[CrO₃(C₂H₄O₂)](aq) (tetrahedral, singlet, ligand bound by 1 carboxyl O, protonated at carboxyl O; ligand, in any protonation state: acetate) was studied in ωB97M-V/SMD//B3LYP-D4 with no outer waters, where its Cr-O(carboxyl) bond order (Wiberg) equals 0.41, its min. WBI(Cr=O) equals 1.58 and its max WBI(Cr–O_oxo) equals 1.66.